r2SCAN+rVV10 gives PH3 on 1 ML H-capped 4H-SiC(000-1) (one H atop each top C) (non-dissociative adsorption, θ = 1.02 nm⁻²) a net charge of the adsorbed species by Bader partitioning of 0.00 e and an adsorbate-induced shift of the vacuum level of -0.05 eV.

rev-vdW-DF2 on r2SCAN+rVV10 geometries predicts that one O atom on free-standing monolayer h-BN with a divacancy (where it lands) has a largest counter-aligned local moment, magnitude within its PAW sphere of 0.52 μ_B and a largest per-atom magnetic moment, absolute size within its PAW sphere of 0.52 μ_B.

PBE0-D3(BJ)//ωB97X-D3(BJ) gives the gas-phase reaction In(CH3)3 + HBr → In(CH3)2Br + CH4 an enthalpy of reaction at 298 K of -181.9 kJ mol⁻¹.

rev-vdW-DF2 gives CH2 adsorbed at 7.6 CH3 nm⁻² precoverage on the Ni-terminated δ-Ni2Si(100) surface (axes b<a<c) (cell cross-section 1.05 nm^2) (remark: the search may have missed a lower arrangement of the layer) a d(C_ads–Si_surf), shortest of 1.96 Å, a d(C_ads–Ni_surf), shortest of 2.02 Å and a d(C–H) in the adsorbate of 1.10 Å.

transition-state theory on r2SCAN+rVV10 gives a lone Co adatom on the Ta-alloyed Al(111) surface, with Ta in 25% of top-layer sites (remark: not checked against measurements; the adatom is metastable, as it's lower once it enters or rearranges the surface; functionals disagree on its spin; the added element's arrangement is assumed) an adatom hop rate per path along the easy diffusion direction at 25 °C of 4.1e+07 s⁻¹, an adatom hop rate per path along the easy diffusion direction at 100 °C of 3.5e+08 s⁻¹, an adatom hop rate per path along the easy diffusion direction at 250 °C of 3.9e+09 s⁻¹ and an adatom hop rate per path along the easy diffusion direction at 400 °C of 1.5e+10 s⁻¹.

rev-vdW-DF2 predicts that the reaction AlCpCl2* → AlCpCl* + Cl* on Al/Cu-terminated η2-CuAl(001) (axes b < c < a) (remark: this method puts whole depositions too far uphill) has a reaction energy relative to isolated adsorbed species, without coadsorbate interactions of 0.40 eV.

r2SCAN+rVV10//rev-vdW-DF2 predicts that the reaction 3 MoO2Cl2(g) + 2 (CH3)2NNH2(g) → Mo(s) + 2 MoOCl3(g) + 4 CO(g) + 8 H2(g) + 2 N2(g) (remark: this method missed its lab check, putting depositions too far uphill) has a reaction energy (electronic) of 8.77 eV, a free energy change of the reaction at 200 °C, 1 bar of each gas of -0.44 eV, a free energy change of the reaction at 300 °C, 1 bar of each gas of -1.96 eV and a free energy change of the reaction at 400 °C, 1 bar of each gas of -3.51 eV.

r2SCAN+rVV10//rev-vdW-DF2 gives the reaction SiCH3* → CH3* + Si* on Co/Si-terminated CoSi(100) precovered with 6.8 N per nm² (1.17 nm² cell) (remark: the same calculation in rev-vdW-DF2 missed its lab check on clean surfaces' barriers; the layer has a lower arrangement that the search missed; the surface itself rearranges; counts from the reactant's rearranged layer; may include a further rebuilding of the surface; the slab's lower magnetic state isn't used) a transition-state destabilisation relative to the clean surface, both energies referenced to the gas (positive = less stable) of 0.05 eV.

CCSD(T)//ωB97X-D3(BJ) gives the gas-phase dissociation Hnacnac → CH3NC(CH3)CHCCH3 + NHMe (parent molecule: N,N'-dimethyl-2,4-pentanediimine (enamine)) (remark: not checked against measurements) a bond strength (BDE, 0 K) of 4.39 eV.

PW6B95-D3(BJ)//ωB97X-D3(BJ) gives the gas-phase ligand exchange Rh(C2H4)2(acac) + GeH4 → RhH(C2H4)2 + GeH3OC(CH3)(CHC(CH3)(O)) (acac: acetylacetonate) (remark: not checked against measurements) an enthalpy of reaction at 298 K of 149.2 kJ mol⁻¹.

RPBE//r2SCAN+rVV10 predicts that the reaction I* + H* → HI(g) (recombinative desorption) at facing atoms of two dimer rows (Ge-I and Ge-H) on otherwise bare Si(001)-(2×1) (periodic surface cell, 2.36 nm²) (remark: r2SCAN+rVV10 missed its lab check on barriers; a state with two lone dangling bonds may have a lower, spin-polarized form; no saddle was found) has a reaction barrier of 1.20 eV.

DFT (PBEsol) predicts that N impurity diffusion in bulk bcc-Ta (remark: the same calculation in r2SCAN missed its lab check) has an activation energy for diffusion (including any defect formation energy) of 1.55 eV.

r2SCAN on r2SCAN+rVV10 geometries predicts that a Ti atom (bonded to 4 I, and to 4 Ir of the surface) of intact adsorbed TiI4 on bare (111)-oriented iridium surface (at a coverage of 0.98/nm²) (remark: partly dissociated, with a bond stretched by over 18%; at best metastable, as a reacted form is lower) has a Bader effective charge of titanium in the ground state of 1.48 e, a Ti Bader charge (core-hole state, incl. hole charge) of 1.12 e and an extra electrons in the adsorbate's Bader volumes with the core hole relative to the ground state (overestimate of charge transfer) of 1.21.

harmonic transition-state theory on r2SCAN+rVV10//rev-vdW-DF2 gives the reaction RuF5* + Zn* → RuF4* + ZnF* on Ru(0001) precovered with 15.7 Zn per nm² (1.02 nm² cell) (remark: the same calculation in rev-vdW-DF2 missed its lab check on clean surfaces' barriers; an adsorbed state may be short-lived; it may split as it lands; the barrier may be too low, as DFT didn't follow the whole path; no saddle, as the path falls straight to the products; may be too fast, as any rise to the separated fragments isn't counted) a log10 k_fwd (s⁻¹ per site, unit coverages) at 200 °C of 13.0, a log10 k_fwd (s⁻¹ per site, unit coverages) at 300 °C of 13.1 and a log10 k_fwd (s⁻¹ per site, unit coverages) at 400 °C of 13.1.

HSE06 hybrid DFT predicts that P on Te's site next to a vacancy of Te in ZnTe (F-43m) (in its lowest form at each charge) (remark: not checked against measurements) has a hydrostatic strain-induced shift in formation energy for charge state q = +1 at ΔV/V = -1.5%, with EF at the valence band maximum of 26 meV, a hydrostatic strain-induced shift in formation energy for charge state q = +1 at ΔV/V = +1.5%, with EF at the valence band maximum of -32 meV, an E_f(ε) − E_f(0) for charge state q = +1 with EF at the VBM, biaxial strain ε = -2% in the (001) plane, most favorable orientation of 59 meV, an E_f(ε) − E_f(0) for charge state q = +1 with EF at the VBM, biaxial strain ε = +2% in the (001) plane, most favorable orientation of 22 meV, a ΔE_form (-1% strain, uniaxial stress ∥ [110], q = +1, EF at VBM, most stable orientation) of 52 meV and a ΔE_form (+1% strain, uniaxial stress ∥ [110], q = +1, EF at VBM, most stable orientation) of 3 meV.

harmonic transition-state theory on optB88-vdW//rev-vdW-DF2 predicts that the reaction MoOCl4* → MoCl4* + O* on Si-terminated Mo3Si(110) precovered with 3.0 N(CH3)2 per nm² (1.35 nm² cell) (remark: the same calculation in rev-vdW-DF2 missed its lab check on clean surfaces' barriers; the barrier may be too high, as the path starts above the reactants' lowest state; the saddle has no imaginary mode on a rigid slab; the layer rearranges into a higher form than its reference, and a lower one may exist; may be too fast, as any rise to the separated fragments isn't counted) has a log10 of the forward rate constant in s⁻¹ at 200 °C of 7.8, a log10 of the forward rate constant in s⁻¹ at 300 °C of 8.7, a log10 of the forward rate constant in s⁻¹ at 400 °C of 9.4 and a base-10 logarithm of the reaction probability per incident gas molecule at 300 °C, if not blocked by the layer of 0.0.

r2SCAN+rVV10 predicts that titanium-doped tetragonal-phase Hf0.5Zr0.5O2 (P42/nmc), doping level 12.5% of cation sites (Hf14Zr14Ti4O64 SQS supercell, one configuration, matched to the polar phase's (001) plane at -2% biaxial strain, own lowest-energy orientation) (remark: the tetragonal cell is distorted, and is tetragonal only on average) has an effective number of nearest neighbors of O of 3.1 and a mean bond length around O of 2.087 Å.

r2SCAN meta-GGA predicts that an O atom (of a hydroxyl; neighbours Zn at 1.98 Å (which has 4 O), Zn at 2.01 Å (4 O), Zn at 2.07 Å (4 O); H at 0.982 Å; 0.98 Å from the defect) at two interstitial H from a split H2 (charge 0; as one H on metal and a hydroxyl; the metals nearest to either H are Zn at 1.7 Å, Zn at 1.7 Å, Zn at 2.3 Å, Zn at 2.4 Å and Zn at 2.6 Å) in amorphous In-Zn oxide (In:Zn = 1:5) (remark: not checked against measurements; a learned potential made the glass; with the core hole its sign may differ) has an O 1s binding energy shift in the initial-state approximation, relative to the O mean in the pristine film of 1.18 eV and an initial-state O 1s core-level binding energy shift relative to the same atom in the defect-free structure of 1.86 eV.

r2SCAN meta-GGA predicts that an O atom (bonded to 1 In, 1 Ga and 1 Zn; 3.09 Å from the defect) at interstitial H (charge -1; as a hydroxyl; nearest metals Ga at 2.3 Å, Zn at 2.6 Å, Ga at 2.6 Å, In at 2.8 Å and Zn at 2.9 Å) in amorphous In-Ga-Zn oxide (In:Ga:Zn = 1:4:1) (remark: not checked against measurements; a learned potential made the glass; metals trap two of the electrons, and in HSE06 such forms are almost never as stable as charge +1; includes a lasting rearrangement of the glass; without the cell's charged background, about 0.2 eV higher per unit of positive charge; with the core hole its sign may differ) has an O 1s binding energy shift in the initial-state approximation, relative to the O mean in the pristine film of -0.53 eV and an initial-state O 1s core-level binding energy shift relative to the same atom in the defect-free structure of 0.01 eV.

r2SCAN+rVV10 gives an antiparallel bilayer of Sb2Te3 in AbCaB CbAcB stacking (stacking sequence read from the bottom up, capital letters denote anions) (remark: not checked against measurements) a VBM energy at 0.04 of the way from Γ to K, with the vacuum level above the slab set to zero of -4.849 eV, a VBM weight on layer 1 from the bottom of 49 %, a VBM weight on layer 2 from the bottom of 51 %, a lowest conduction-band energy referred to the vacuum above (at 0.14 of the way from the zone centre to M) of -4.209 eV, a wavefunction weight on layer 1 from the bottom at the conduction band edge Ec of 44 % and a wavefunction weight on layer 2 from the bottom at the conduction band edge Ec of 56 %.

HSE06 on r2SCAN geometries predicts that an In atom (bonded to 6 O; 3.73 Å from the defect) at an O vacancy (charge +2; the missing O was bonded to 1 In and 2 Zn; nearest metals In at 2.2 Å, Zn at 2.3 Å, Zn at 2.5 Å, In at 3.2 Å and In at 3.7 Å) in amorphous indium zinc oxide with an atomic In:Zn ratio of 5:1 (remark: such values missed their lab check, which had only other elements; a learned potential made the glass) has a ¹¹⁵In C_Q of -257 MHz.

LAK on r2SCAN geometries predicts that a Ga atom (bonded to 5 O; 4.00 Å from the defect) at an O vacancy holding one H (charge -1; as H on metal; the missing O was bonded to 3 Ga; nearest metals Ga at 1.4 Å, Ga at 1.7 Å, Ga at 2.1 Å, Ga at 3.1 Å and Ga at 3.5 Å) in amorphous form of Ga2O3 (remark: such values missed their lab check; a learned potential made the glass; metals trap two of the electrons) has a ⁷¹Ga NMR quadrupolar coupling parameter C_Q of 16.6 MHz.

HSE06 on r2SCAN geometries predicts that SnO2 (P42/mnm) with I on 3.12% of the O sites (1.7×10²¹ cm⁻³) (periodic array of neutral dopants, at the undoped r2SCAN lattice, site symmetry m, no spin-orbit coupling) (remark: not checked against measurements; the host is distorted throughout the cell; another form is close in energy, and other methods may prefer it) has a penetration of the Fermi level into the rigid conduction band of the undoped host filled with as many electrons of 1.620 eV and a rigid-band density of states at the Fermi level of the undoped host at the same electron concentration of 2.1e+21 per eV per cm³.

rev-vdW-DF2//r2SCAN+rVV10 predicts that the etch step HF(g) → F (on 1 Ti) + H (on 1 O), with the surface's Ti-F formed (HF splitting its H-F bond, starting over Ti and O) on fluorinated anatase TiO2(001) (F_term = 4.7 nm⁻²) (1.28 nm^2 surface supercell) (remark: not checked against measurements) has a reactant adsorption energy before reaction (negative means binding) of -0.23 eV and an energy of reaction, separated reactants to product of -0.65 eV.

LAK on r2SCAN geometries predicts that a Zn atom (bonded to 4 O; 3.12 Å from the defect) at an O vacancy (charge +2; the missing O was bonded to 2 In and 1 Zn; nearest metals Zn at 2.1 Å, In at 2.4 Å, In at 2.8 Å, Zn at 3.1 Å and Zn at 3.1 Å) in amorphous 2:1:3 indium-gallium-zinc oxide (remark: such values missed their lab check; a learned potential made the glass; includes a lasting rearrangement of the glass) has a ⁶⁷Zn quadrupolar coupling constant C_Q of 16.7 MHz.

r2SCAN + harmonic transition-state theory gives an undercoordinated Si atom with a dangling bond and bonds to one O and two Si near the dielectric-semiconductor interface in model 2 of the HfO2/SiO2/Si(001) stack (0.5 Å into the Si from interface 1, the upper (001) face of Si against SiO2, total charge 0, reaction: Si• + H2O → Si-OH + H) (remark: one path at one site in one model; the released atom ends up bonded, not free; only H's modes are counted; no tunnelling; not checked against measurements) a deuterium kinetic isotope effect (kH/kD) on the forward rate constant at 125 °C of 6.3, a deuterium kinetic isotope effect (kH/kD) on the forward rate constant at 400 °C of 3.0, a kr,H/kr,D at 125 °C of 2.6 and a kr,H/kr,D at 400 °C of 1.9.

rev-vdW-DF2 on r2SCAN+rVV10 geometries gives the reaction W-O + HF → W-F + H-O of one molecule with one W-O bond in amorphous WO3 network (single typical site: bond length 1.94 Å, W under attack with 6 O neighbors, departing O with 2 W neighbors and a bond angle of 121°) (remark: the same calculation in r2SCAN+rVV10 missed its lab check on reaction energies; a learned potential made the glass; its cells are open ones, with large voids; the search is unsure in glasses with a metal; the attacked bond doesn't fully break) an energy change on reaction, starting from the free gas and the gas-free glass (negative when favoured) of 0.31 eV.

HSE06-D3(BJ) gives the band of the Si-O stretch of O bonded to Hf and Si (mixed with the Hf-O stretch of O bonded to Hf and Si; one mode per cell) at the reacting site before the step O-HfBr3* + H2S → O-HfBr2(SH)* + HBr (earlier: HfBr4 binds at O-H and loses Br as HBr) on Q³ α-cristobalite SiO2(101) surface (4.9 SiOH nm⁻²) (supercell cross-section 1.6 nm²) an average length of the bonds undergoing the stretching vibration of 1.618 Å.

PBE0-D3(BJ)//ωB97X-D3(BJ) gives an intermediate of the gas-phase ligand exchange Ru(Me-amd)2(CO)2 + BCl3 → Ru(Me-amd)Cl(CO)2 + BCl2N(C(CH3)(NCH3))(CH3) (singlet, with both the old and the new bonds; Me-amd: N,N'-dimethylacetamidinate) (remark: not checked against measurements) a H(298 K) − ΣH(free reactants, 298 K) of -126.7 kJ mol⁻¹.

r2SCAN on HSE06 geometries predicts that Be on B's site next to a vacancy of B in h-BN (P63/mmc) (at the measured lattice, charge -1, spin 1/2, about C1 symmetry, nucleus: N with 2 B at 1.39 to 1.41 Å, with the most spin) (remark: in a test radical the isotropic part was over 25% off the all-electron value) has a ¹⁴N isotropic hyperfine coupling constant of 86.4 MHz and a ¹⁴N anisotropic hyperfine constant b (A∥ = a + 2b) of 40.3 MHz.

LC-ωPBE-D3(BJ)/SMD//B3LYP-D4 gives the aqueous oxidation of the In-As bond of In(OH)2(H2O)-AsH2 (a cluster model of InAs) by H2O2 (4 further explicit waters, etchant at 1 mol/L, multistep oxidation) (remark: this method missed its lab check; includes the metal's uptake of water; the metal may hold too few waters) a Gibbs free energy of association of the separated reactants into the reactant complex at 25 °C of -21.6 kJ mol⁻¹, a TS1 free energy relative to the separate reactants at 25 °C (As-O forms, O-O breaks, 2 H transfers) of 118.2 kJ mol⁻¹, a relative free energy of intermediate 1 from the separated reactants, post oxidant splitting, bond intact and no new group except water on the metal, 25 °C of -266.4 kJ mol⁻¹, a ΔG‡ of TS2 (2 H transfers) measured from the separated reactants at 25 °C of -257.6 kJ mol⁻¹, a relative free energy of the second intermediate (reference: separated reactants), bond not yet broken, oxidant already split, no new ligand apart from water on the metal, 25 °C of -285.1 kJ mol⁻¹ and a relative free energy of the product complex (PC) at 25 °C, with the sum of the isolated reactants set to zero of -287.5 kJ mol⁻¹.

HSE06 hybrid DFT predicts that P21/c Hf0.5Zr0.5O2 with 6.25% of the cations replaced by Mg and 12.5% by Nb (fully relaxed Hf13Zr13Nb4Mg2O64 supercell, one special quasi-random structure) (remark: not checked against measurements) has a mean optical dielectric constant of 4.48.